DFT results

- near-interfacial V_O defect with one N atom added, a-SiO2 on a-InGaZnO4, model #2, 1.7 Å into the amorphous SiO2 from interface 1: HSE06 hybrid DFT (remark: one site in one model; one charge is only metastable; includes a wider rearrangement of the stack; this method missed its lab check) (+3/+2) charge transition level above the a-InGaZnO4 VBM -0.44 eV